First-principles data

1. double perovskite HoBa2SbO6: r²SCAN bulk modulus B 148 GPa
2. ThAsSe (space group P4/nmm): r²SCAN Drude plasma energy ħΩ_p 4.84 eV, root mean square (RMS) electron velocity on the Fermi surface 8.34 ×10⁵ m/s, resistivity–mean free path product (ρλ) 19.6 ×10⁻¹⁶ Ω m², plasma frequency along the direction where it is lowest 1.15 eV, largest principal plasma frequency 5.87 eV, product of bulk resistivity and mean free path (ρ0λ) along the optimal axis 13.7 ×10⁻¹⁶ Ω m²
3. GdNaTeS (space group R3m): r²SCAN+rVV10 me* 0.71 m0
4. strontium dysprosium plutonium oxide Sr2DyPuO6 (space group P21/c): r²SCAN+U number of electrons in occupied 2p states per O atom 4.9, occupied O 2p band center relative to the valence band maximum -1.96 eV
5. indium gallium selenide InGaSe3 (space group Cmc21): r²SCAN+rVV10 shear modulus μ 14.5 GPa, Young's modulus (Y) 38.4 GPa, Poisson's ratio ν 0.32, theoretical density 5.46 g/cm³, inverse volume compressibility 30.7 GPa, elastic anisotropy index Aᵁ 7.9
6. YPt2Al5 intermetallic (space group Immm): r²SCAN maximum ρλ over the transport axes 17.5 ×10⁻¹⁶ Ω m²
7. La2ZrZn intermetallic (space group P4mm): r²SCAN maximum ρλ over the transport axes 52.2 ×10⁻¹⁶ Ω m²
8. Al2Rh2FeMnTi2 (space group P-4m2): r²SCAN E_form -0.68 eV/atom
9. LaYIn6 intermetallic (space group P-6m2): r²SCAN Re εr at 633 nm wavelength -20, imaginary permittivity ε″ at 633 nm 29
10. barium telluride BaTe6 (space group P21/m): r²SCAN+rVV10 principal component of the electric field gradient at the barium site 6.72 ×10²¹ V/m², Ba quadrupolar asymmetry parameter ηQ 0.82, unsigned quadrupole coupling constant (QCC) of Ba 38.3 MHz, frequency of the uppermost Ba NQR line 21.2 MHz
11. Ni5PtAl6 intermetallic (space group Cmmm): r²SCAN mean atomic volume 12.2 Å3/atom
12. C9H7FO2S (space group P-1): HSE calculated band-gap energy 5.12 eV
13. EuMg2As2 (space group P-3m1): r²SCAN Js 0.67 T, degree of spin polarisation at the Fermi energy 100 %
14. K3LuB2O6 (space group Pnnm): r²SCAN me* 0.56 m0
15. Sn3TeSe2 (space group P-3m1): r²SCAN+rVV10 single-crystal elastic constant C11 94.3 GPa, single-crystal elastic constant C12 25.1 GPa, single-crystal elastic constant C13 39.8 GPa, single-crystal elastic constant C33 76.5 GPa, single-crystal elastic constant C44 51.1 GPa, single-crystal elastic constant C14 22.2 GPa
16. copper antimonide Cu10Sb3 (space group P63/m): r²SCAN Cu 3d projected DOS at the Fermi level (states/eV per Cu atom) 0.069, Sb 5s projected DOS at the Fermi level (states/eV per Sb atom) 0.044, Sb 5p projected DOS at the Fermi level (states/eV per Sb atom) 0.36
17. Sr2CuAuAs2 (space group P-6m2): r²SCAN single-crystal elastic constant C11 144 GPa, single-crystal elastic constant C12 55.9 GPa, single-crystal elastic constant C13 27.5 GPa, single-crystal elastic constant C33 86.3 GPa, single-crystal elastic constant C44 32.8 GPa
18. MoO3 (space group Cmcm): r²SCAN+SOC r2SCAN Eg w/ SOC 1.85 eV [observed: MoO3 (Pnma): band gap 2.9 eV (crystalline)]
19. magnesium iridium tin silicide Mg2Ir5SnSi2 (space group P4/mbm): r²SCAN CIELAB lightness L* 80, color coordinate a* -2, yellowness (b*) 8, colour coordinate C* (CIELAB) 8
20. Y4GaTe3 (space group Cmmm): r²SCAN+rVV10 single-crystal elastic constant C44 25.4 GPa, single-crystal elastic constant C55 66.0 GPa, single-crystal elastic constant C66 27.3 GPa
21. BiY2TeO8 (space group Cmmm): r²SCAN interband contribution to ε2 at 0.5 eV 0.00, interband contribution to ε2 at 0.75 eV 0.00, interband contribution to ε2 at 1 eV 0.01, interband contribution to ε2 at 1.25 eV 0.14, interband contribution to ε2 at 1.5 eV 0.41, interband contribution to ε2 at 2 eV 0.70
22. Gd3ScO (space group Pm-3m): r²SCAN average net Bader charge per Gd atom 0.45 e, average net Bader charge per Sc atom 0.16 e, average net Bader charge per O atom -1.50 e
23. KTcCl3 (space group C2/c): r²SCAN+rVV10 shifted to the HSE06 gap refractive index along the b axis at 589 nm 1.93, RI at 589 nm (42° from the c axis) 1.97, n (λ = 589 nm, E at 39° to a) 2.21
24. TiTa2Rh9 intermetallic (space group P4/mmm): r²SCAN interband contribution to ε2 at 0.5 eV 20, interband contribution to ε2 at 0.75 eV 26, interband contribution to ε2 at 1 eV 45, interband contribution to ε2 at 1.25 eV 38, interband contribution to ε2 at 1.5 eV 34, interband contribution to ε2 at 2 eV 48
25. LaAuAl4 intermetallic (space group Cmcm): r²SCAN principal component of the electric field gradient at the lanthanum site 7.40 ×10²¹ V/m², La quadrupolar asymmetry parameter ηQ 0.47, unsigned quadrupole coupling constant (QCC) of La 36.8 MHz, frequency of the uppermost La NQR line 7.72 MHz
26. Bi6TiO8(PO4)2 (space group C2): r²SCAN hole eff. mass (14° from ab-plane normal) 3.3 m0, m*h,b 5.9 m0, hole effective mass at 14° from the a axis 16 m0
27. LaZr2Rh2 intermetallic (space group I4/mmm): r²SCAN number of electrons in occupied 4d states per Rh atom 8.3, occupied Rh 4d band center relative to the Fermi level -2.89 eV
28. C18H10N4O4Zn (space group P-1): r²SCAN+rVV10 ΔE(VB1–VB2) 0.14 eV
29. Ba6PN2 (space group C2/m): r²SCAN+rVV10 first-neighbor distance r(Ba–N) 2.67 angstrom, first-neighbor distance r(Ba–P) 3.08 angstrom
30. Pt2Cu5Zn intermetallic (space group Pbam): r²SCAN interband contribution to ε2 at 0.5 eV 18, interband contribution to ε2 at 0.75 eV 27, interband contribution to ε2 at 1 eV 58, interband contribution to ε2 at 1.25 eV 44, interband contribution to ε2 at 1.5 eV 29, interband contribution to ε2 at 2 eV 17
31. lithium nitridoferrate(II) (Li4FeN2) (space group P-1): r²SCAN mean combined spin moment of each Fe atom and the polarization it induces 2.92 Bohr magnetons
32. strontium samarium copper sulfide SrSmCuS3 (space group Pnma): r²SCAN E_form -1.94 eV/atom